ZrTaCo2Ir2Zn2 in P-4m2 by DFT (r2SCAN) -> reflectance (450 nm) 46 %, reflectance (550 nm) 49 %, reflectance (633 nm) 48 %, reflectance (650 nm) 48 %
MoRhPt2 in I-4m2 by DFT (r2SCAN) -> reflectance (450 nm) 69 %, reflectance (550 nm) 69 %, reflectance (633 nm) 71 %, reflectance (650 nm) 70 %
Cu2 In1 Pt9 in P4/mmm by DFT (r2SCAN) -> reflectance (450 nm) 63 %, reflectance (550 nm) 67 %, reflectance (633 nm) 70 %, reflectance (650 nm) 71 %
Ag1 Mg1 Pd4 in C2/m by DFT (r2SCAN) -> reflectance (450 nm) 55 %, reflectance (550 nm) 56 %, reflectance (633 nm) 57 %, reflectance (650 nm) 57 %
C1 Ga2 La2 Ru2 in C2/m by DFT (r2SCAN) -> reflectance (450 nm) 48 %, reflectance (550 nm) 47 %, reflectance (633 nm) 47 %, reflectance (650 nm) 47 %
Al1 Si1 Zr4 in I422 by DFT (r2SCAN) -> reflectance (450 nm) 52 %, reflectance (550 nm) 50 %, reflectance (633 nm) 51 %, reflectance (650 nm) 51 %
pyrochlore ytterbium ruthenate by DFT (r2SCAN) -> reflectance (450 nm) 22 %, reflectance (550 nm) 24 %, reflectance (633 nm) 27 %, reflectance (650 nm) 26 %
As2 Ca1 Cr1 Cu1 in I-4m2 by DFT (r2SCAN) -> reflectance (450 nm) 35 %, reflectance (550 nm) 34 %, reflectance (633 nm) 34 %, reflectance (650 nm) 34 %